{"formula": "ScInN₂", "sg": "C2/m", "xc": "mBJ", "calculated direct band gap [eV]": 2.408}
{"formula": "WMo₃S₄Se₄", "sg": "Pm", "case": "biaxially strained by -3% in the (001) plane", "xc": "HSE06@PBE", "calculated direct band gap [eV]": 1.417}
{"formula": "PbSrTi₂O₆", "sg": "P4mm", "case": "in the BaSrTi₂O₆ lattice", "xc": "r2SCAN", "calculated direct band gap [eV]": 2.812}
{"formula": "Ge8SSe4Te3", "sg": "Pm", "xc": "HSE06@PBE", "calculated direct band gap [eV]": 0.882}